* cubic Rh in Fm-3m, cubic, off-center O on the Rh site: r2SCAN + defect scattering theory specific residual resistivity (dilute limit) 3.89 μΩ cm per at.%
* bare Ru(0001) versus methylated amorphous SiO2 (a model of SiOCH), with 2.8 Si-CH3 and 1.4 OH per nm², initial uptake of (benzene)(1,3-cyclohexadiene)ruthenium after the inhibitor bis(dimethylamino)dimethylsilane (100 Pa; a layer with a one-molecule gap in each cell wherever it stays, which leaves SiOCH with none), precursor at 10 Pa: transition-state theory on r2SCAN+rVV10 (no better than guessing on published processes) (remark: this method missed its lab check on sticking probabilities; first steps on ideal surfaces, not a film's selectivity; one patch of a glass that a learned potential made; the limits are for a further step that takes 1 s or no time; the slab may have a lower form; this approach missed its lab check on selectivity; uptake on Ru(0001) may be too high; uptake on SiOCH may be too low) lower limit of log10 of the uptake-rate ratio Ru(0001)/SiOCH at 150 °C 9.9, lower limit of log10 of the uptake-rate ratio Ru(0001)/SiOCH at 250 °C 9.2, lower limit of log10 of the uptake-rate ratio Ru(0001)/SiOCH at 350 °C 8.8, upper estimate of log10 of the uptake rate on Ru(0001) relative to SiOCH at 150 °C 12.4, upper estimate of log10 of the uptake rate on Ru(0001) relative to SiOCH at 250 °C 13.8, upper estimate of log10 of the uptake rate on Ru(0001) relative to SiOCH at 350 °C 14.7
* Ti substituting for Al at the Σ5 (310)[001] symmetric tilt grain boundary in CsCl-type NiAl, most stable site, one solute atom per 0.78 nm²: DFT (r2SCAN) closest Ti-Ni separation at the solute atom 2.43 Å, closest Ti-Al separation at the solute atom 2.84 Å, Voronoi volume V_V of solute Ti 12.9 Å3
* Zr on N's site in free-standing monolayer ZrNCl (β): rev-vdW-DF2 (remark: depends on the cell's size; the same atoms are lower as another defect; not checked against measurements) formation energy when neutral (from hcp Zr and N2 gas) 7.41 eV
* a-In₂O₃, In atom (with a share of the trapped electrons; neighbours O at 2.08, 2.17, 2.22 and 2.25 Å; nearest metal In at 3.04 Å; 1.56 Å from the defect) at an O vacancy (charge 0; the missing O was bonded to 4 In; nearest metals In at 1.6 Å, In at 1.8 Å, In at 2.4 Å, In at 2.5 Å and In at 3.7 Å): HSE06 ΔSCF on r2SCAN geometries (remark: not checked against measurements; a learned potential made the glass) In 3d BE shift vs. mean In BE of the defect-free film -0.45 eV
* gaseous RhMe, name: methylrhodium: ωB97M-V//ωB97X-D3(BJ) weight of Rh-centered 5s orbitals in the relaxed anion's excess-electron orbital 69 %, weight of Rh-centered 4d orbitals in the relaxed anion's excess-electron orbital 25 %, root-mean-square (RMS) radius of the orbital occupied by the extra electron in the geometry-optimized anion 2.2 Å
* NH₃(ads) on β-Mo₂N(001) (Mo/N-term.): RPBE//rev-vdW-DF2 (remark: the same calculation in rev-vdW-DF2 missed its lab check on binding energies; the program warned about an electronic state) G_ads (harmonic), 10 Pa, 200 °C 0.40 eV, G_ads (harmonic), 10 Pa, 300 °C 0.61 eV, G_ads (harmonic), 10 Pa, 400 °C 0.83 eV
* a vacancy of O at the 180° domain wall on (010) in polar orthorhombic (Pca21) HfO2, with the tetragonal pattern kept and the polar layers in register, charge +2, defect at (0.25, 0.75, 0.25) of the non-polar parent's cell, 3-fold O site, one defect per 106 Å² of wall, wall moving with oxygen staying in its cation tetrahedron: r2SCAN+rVV10 (remark: not checked against measurements; a lower form on the path isn't counted; uncorrected for its images' field, which can attract the wall) E_b (wall step through the defect, easier direction) 0.022 eV, energy barrier for the domain wall to step through the defect in the harder direction 0.022 eV, overall energy barrier for the domain wall to pass the defect, easier direction 0.892 eV, highest overall energy barrier for domain-wall motion past the defect in the harder direction 0.905 eV
* silicon adatom on the hafnium/silicon-terminated (001) face of C49-type HfSi₂, unreconstructed surface: DFT-PBEsol (remark: the same calculation in r2SCAN missed its lab check on pure metals' adatoms; this ideal face wouldn't be stable in equilibrium) migration energy barrier in the [100] direction 0.42 eV, hopping barrier along [100] measured from the deepest metastable state on the hop path 0.06 eV
* amorphous InZnO_x (In/Zn = 1/2), In atom (neighbours O at 2.14, 2.16, 2.17, 2.18, 2.22 and 2.28 Å; nearest metal Zn at 3.12 Å; 5.46 Å from the defect) at an O vacancy holding one H (charge 0; as H on metal; the missing O was bonded to 1 In and 3 Zn; nearest metals Zn at 2.0 Å, Zn at 2.2 Å, Zn at 2.3 Å, In at 2.4 Å and Zn at 2.7 Å): DFT (r2SCAN) (remark: not checked against measurements; a learned potential made the glass; it may ionize in a larger cell; this method's Ga and In couplings were 30 to 70% too small in two measured radicals; the isotropic part lacks core polarization; this form is never the stable one in HSE06) isotropic hyperfine constant A_iso of ¹¹⁵In 32.8 MHz, principal value of A(¹¹⁵In) with the smallest magnitude 32.0 MHz, A_mid(¹¹⁵In) (hyperfine principal value of intermediate magnitude) 32.4 MHz, ¹¹⁵In hyperfine coupling tensor principal component (largest in magnitude) 34.0 MHz
* monoclinic (P21/c) HfO2 with Cd on 3.12% of the cation sites and compensating vacancies on 1.56% of the O sites, stress-free, one quasi-random Hf31CdO63 cell: r2SCAN+rVV10 (remark: not checked against measurements) shortest lattice parameter of the pseudocubic cell 5.100 Å, intermediate pseudo-cubic cell parameter 5.184 Å, long-axis lattice parameter of the pseudocubic cell 5.274 Å
* β-Si₃N₄, point defect Y_{Si}, spin magnetic moments of 1 and 0 μB in charge states -2 and -3, respectively, metastable in charge state -2: DD-r2SCAN (remark: one charge is never the lowest (negative U); such values missed their lab check) Franck–Condon shift d_FC in charge state -2, from the geometry of charge state -3 2.01 eV, S (q = -2, from the q = -3 geometry) 45, 1D effective phonon energy ħΩ, charge -2, -2/-3 CCD 42 meV, Franck–Condon shift d_FC in charge state -3, from the geometry of charge state -2 1.82 eV, S (q = -3, from the q = -2 geometry) 44, 1D effective phonon energy ħΩ, charge -3, -2/-3 CCD 39 meV
* CHNH adsorbed on Si-terminated Mo5Si3(110): rev-vdW-DF2 net QTAIM charge on the adsorbate -1.08 e, change in work function due to adsorption of one adsorbate per 1.01 nm² -0.50 eV, harmonic ν_max of the adsorbate 3357 cm-1
* Ce-substituted Pca2₁ HfO₂, 12.5% of cation sites, zero external stress, random alloy modelled by one Hf₂₈Ce₄O₆₄ SQS: r2SCAN+rVV10 Q_Bader(Ce), mean 2.41 e, Q_Bader(Hf), mean 2.73 e, Q_Bader(O), mean -1.34 e
* amorphous InGaZnO_x (In/Ga/Zn molar ratio 1/3/2), O atom (bonded to 3 In and 1 Zn; 3.13 Å from the defect) at an O vacancy holding one H (charge -1; as H on metal; the missing O was bonded to 1 In and 2 Ga; nearest metals Ga at 1.5 Å, Ga at 1.7 Å, In at 2.7 Å, Zn at 3.1 Å and In at 3.5 Å): LAK on r2SCAN geometries (remark: such values missed their lab check; a learned potential made the glass; metals trap two of the electrons, and in HSE06 such forms are almost never as stable as charge +1) oxygen-17 quadrupolar coupling C_Q -1.78 MHz
* bare (110) face of tungsten, reaction Ta(NMe2)5 → Ta(NMe2)4* + NMe2* (Ta(NMe2)5 = pentakis(dimethylamido)tantalum), supercell area of 1.13 nm²: rev-vdW-DF2//r2SCAN+rVV10 (remark: not checked against measurements) ΔE_rxn (separated reactants → adsorbed products, surface annealed) -3.70 eV
* cubic RhSi in P2₁3, cubic, isolated [100] wire in vacuum, 1.06 nm in diameter,, Rh₁₆Si₁₆ per period, 32 atoms in total: DFT (r2SCAN) (remark: this method missed its lab check on elements' work functions) WF 4.79 eV
* bare (0001) face of ruthenium, reaction C6H6N* + H2 → aniline + H* at a full inhibitor layer of aniline (bound by aniline → C6H6N* + ½ H2; 1.9 per nm²), supercell area of 1.57 nm²: optB88-vdW//r2SCAN+rVV10 (remark: r2SCAN+rVV10 missed its lab check on layers' densities and losses) energy barrier with respect to the adsorbed state 0.35 eV, E_TS − E(separated reactants) 0.04 eV, ΔE, separated reactants → adsorbed products -0.77 eV, reaction energy including product desorption, relative to the separated reactants 1.45 eV, energy of desorption of the volatile product 2.22 eV
* hydroxylated monoclinic ZrO2(-111), with 4.5 bridging OH per nm², HfCl4 adsorbed on a full inhibitor layer of butanal (bound by butanal + H* → C4H9O*; 3.0 per nm²), 1.33 nm² cell: HSE06-D3(BJ)//r2SCAN+rVV10 (remark: not checked against measurements) E_ads of the molecule (negative = bound) -1.74 eV
* the third transition state in the aqueous cleavage of the Si-N bond of Si(NHSiH3)2F-NHSiH3 (a cluster model of silicon nitride) by HF with acetic acid, 3 further explicit waters, etchant at 1 mol/L, its parts already together, associative path; at this point: Si-N breaks: ωB97M-V/SMD//B3LYP-D4 intrinsic atomic orbital (IAO) charge on the Si center 1.95 e, leaving N atom charge (IAO) -1.03 e
* alpha-Ga₂O₃ in R-3c, rhombohedral, point defect Cu_{Ga}: DFT (r2SCAN) QTAIM charge of the Cu atom with the defect in the +2 charge state 1.54 e, QTAIM charge of the Cu atom with the defect in the +1 charge state 1.50 e, QTAIM charge of the Cu atom with the defect in the 0 charge state 1.47 e, QTAIM charge of the Cu atom with the defect in the -1 charge state 1.24 e, QTAIM charge of the Cu atom with the defect in the -2 charge state 0.71 e
* pristine (0001) face of the α polymorph of Al₂O₃, ordered monolayer of the phosphonic acid C11H25O4P (R-PO(OH)2 → RPO3H* + H*, R = 11-hydroxyundecyl, H* on a surface anion): r2SCAN+rVV10 on rev-vdW-DF2 geometries (remark: not checked against measurements; a small difference, which magnifies errors; at one density or more, protons moved, so the layer isn't quite the equation's product; at one density or more, includes a rearrangement of the surface) energy change per molecule added on taking the packing density from 2.56 to 3.41 per nm² (negative if energy is released) -2.4 eV, energy change per molecule added on taking the packing density from 3.41 to 5.11 per nm² (negative if energy is released) -4.6 eV
* interstitial molecular O₂ in amorphous indium gallium oxide (In:Ga = 1:2), next to a void, where at charge 0 it settles as triplet-state O₂, both O atoms lacking metal bonds, Fermi level at the bottom of the conduction band, O₂ gas as the reference state: HISS (remark: a learned potential made the glass; not checked against measurements, and a related check on crystals missed; without dispersion; one site in one model; includes a lasting rearrangement of the glass) charged-state formation energy (q = -1) 0.29 eV, charged-state formation energy (q = -2) -0.97 eV
* CH2CHCCH adsorbed on Mo(110): rev-vdW-DF2 ΔZPE of adsorption -0.01 eV, net QTAIM charge on the adsorbate -1.53 e, change in work function due to adsorption of one adsorbate per 1.12 nm² -0.46 eV, harmonic ν_max of the adsorbate 3046 cm-1
* free-standing TiO₂ in the rutile structure (P42/mnm, (101) slab, thickness = 6 cation layers), 2×1 cell, with 1 × (O replaced by 2 F) on each face per 50 Å² cell: r2SCAN on r2SCAN+rVV10 geometries (remark: not checked against measurements) surface energy per unit area (mean of both faces, relative to the crystal and free HF and H2O at 0 K) 0.56 J/m^2, reaction energy relative to the bare film per O replaced by 2 F, consuming HF and releasing H₂O (negative if favorable) -2.126 eV, magnitude of the vacuum-level offset between the two faces 0.01 eV
* orthorhombic Pca2_1 ZrO₂ doped with Si on 3.12% of the cation sites, with uncompensated vacancies on 1.56% of the O sites, σ = 0, one Zr₃₁SiO₆₃ SQS supercell, coherent polarization reversal with polar/spacer layer exchange: r2SCAN+rVV10 average displacement of the anions with respect to the cations 0.522 Å, anion effective charge Z_eff averaged over its displacement -1.98 e
* reaction Al(hfac)Cl2* → AlCl2* + hfac* on Al-terminated θ-CuAl2(001), hfac: hexafluoroacetylacetonate: harmonic transition-state theory on r2SCAN+rVV10//rev-vdW-DF2 (remark: the same calculation in rev-vdW-DF2 missed its lab check on barriers; the surface itself rearranges; DFT didn't follow the whole path) log10 of the reverse reaction rate per site in s⁻¹ at unit coverages and 300 °C 5.6
* polar orthorhombic (Pca21) ZrO2 with Gd on 3.12% of the cation sites, Ga on 3.12% of the cation sites and compensating vacancies on 1.56% of the O sites, stress-free, one quasi-random Zr30GdGaO63 cell: DFT-PBEsol (remark: not checked against measurements) mean electronic dielectric constant 5.44
* reaction MoF₅(OH)(g) → MoF₅(g) + OH(g): ωB97M-V//ωB97X-D3(BJ) (remark: not checked against measurements) BDE at 0 K 2.65 eV
* rutile TiO2 with 1 La for Ti and 1 Ta for Ti in 16 formula units, lowest arrangement found, stress-free, space group P1: r2SCAN+rVV10 (remark: not checked against measurements; the rutile cell is partly reconstructed; the rutile cell can't hold a distortion that may lower it) maximum displacement of oxygen atoms from their ideal sites 0.50 Å
* orthorhombic TiSi₂ in Fddd, orthorhombic, fluorine trapped by the silicon vacancy, F coordinated by 2 Ti and 1 Si, vacancy formation energy included, F referenced to F₂ gas and removed Si to elemental Si: r2SCAN+rVV10 on rescaled r2SCAN geometries (remark: not checked against measurements) energy of solution ΔE_sol (ZPE not included) -0.71 eV, ZPE-corrected solution energy (ZPE from r2SCAN) -0.70 eV
* erbium-doped tetragonal ZrO₂ (space group P42/nmc) with Er on 6.25% of its cation sites and compensating vacancies on 1.56% of its O sites, zero external stress, random alloy modelled by one Zr₃₀Er₂O₆₃ SQS: hybrid DFT (HSE06) (remark: the same calculation in r2SCAN+rVV10 missed its lab check) ε_r^S (static, mean) 43.5, minimum principal value of the static relative permittivity tensor at fixed strain 20.8, middle eigenvalue of the static dielectric tensor at fixed strain 53.7, largest principal static dielectric constant at fixed strain 56.0